Calculated properties

PBEsol predicts that the (11-20) surface of CuPt-ordered In2AsSb in R3m (6.7 Å film) has a CBM depth below vacuum of 4.54 eV. r2SCAN gives the rhombohedral ordered In0.8Al0.2P0.4As0.6(11-20) surface in R3m, #160 (slab thickness = 6.4 Å) a CBM depth below vacuum of 4.51 eV. HSE06@PBE gives the β-NaFeO2-type zinc germanium nitride(100) surface (slab thickness = 5.4 Å) a CBM depth below vacuum of 3.92 eV. PBEsol predicts that a sheet of MoTe2 has a CBM depth below vacuum of 3.74 eV. HSE06@PBE predicts that a sheet of delta-GaSe in P63mc (2 layers) has a CBM depth below vacuum of 3.68 eV. In the lab, GaSe (phase not stated) shows an electron affinity of 3.35 eV. PBE0@PBE predicts that the β-silicon nitride(0001) surface (slab thickness = 7.3 Å) has a CBM depth below vacuum of 2.98 eV. When Si3N4 (amorphous) is measured, the electron affinity is 2.1 eV. HSE06@PBE gives the wurtzite gallium phosphide(11-20) surface in P63mc, #186 (slab thickness = 9.6 Å) a CBM depth below vacuum of 3.63 eV. In experiments on GaP (cubic, F-43m), the electron affinity is 4 eV. r²SCAN+D3(BJ) predicts that a 2D form of rhombohedral BiSbTe2Se in R3m, #160 (3-layer) (remark: doubtful) has a CBM depth below vacuum of 5.40 eV. PBEsol gives the (100) surface of tetragonal LaVO4 in I41/amd (7.5 Å film) a CBM depth below vacuum of 3.93 eV. PBE+D3 predicts that the monoclinic ordered Ge0.5Si0.5O2(001) surface in P21, #4 (slab thickness = 14.3 Å) has a CBM depth below vacuum of 5.49 eV. HSEsol gives a sheet of TiAsI in P3m1 (2 layers) (remark: doubtful) a CBM depth below vacuum of 5.43 eV. PBEsol+D3(BJ) gives the rhombohedral Al2NP(11-20) surface in R3m, #160 (slab thickness = 6.9 Å) a CBM depth below vacuum of 3.95 eV.